Calculated properties

We ran one-shot HSE06 on r²SCAN+rVV10 orbitals and geometries on a free-standing β-Ga2O3 (100) slab (C2/m phase) with 6 cation layers (indices based on a 12.2 × 3.0 × 5.8 Å unit cell, 2×1 supercell, coverage of 1 H2O per 35 Å² on each side) (remark: not checked against measurements) and found that its energy relative to the bulk β (C2/m) phase and free H2O at 0 K is 58.1 meV per cation.